Computed values

Crystal	Symmetry	System	Theory	Remark	Formation energy [eV]
PdTi₂Si₂	P4/mbm	neutral silicon-on-palladium antisite defect, 30-atom cell, μi = μi(pure element)	LDA	doubtful: it includes the strain energy of another functional's geometry	1.69